Calculated properties

- NiAs-type NbS, (10-10) biaxial strain, ε = +1.5%: HISS calculated E_gap 0.00 eV
- BeS (P42/mnm): r2SCAN meta-GGA unit cell dimension a 5.912 angstrom, c 3.463 angstrom, crystallographic density Dx 2.254 g/cm3, nearest-neighbor distance averaged over all atoms 2.088 angstrom, distance from sulfur to the closest atom in its first coordination shell 2.088 angstrom, d_max from S to its first coordination shell 2.135 angstrom [observed: BeS (cubic, F-43m): density = 2.36 g/cm³ (298 K)]
- magnesium lutetium rhodium oxide MgLu₂RhO₆ (R-3): PBEsol+DMFT largest local d moment surviving at long times in the paramagnet 0.806 μB, largest instantaneous d-shell magnetic moment 1.406 μB
- Ti2WAl3 (Cmmm): DFT (PBEsol) electrical resistivity at 300 K 23.0 μΩ-cm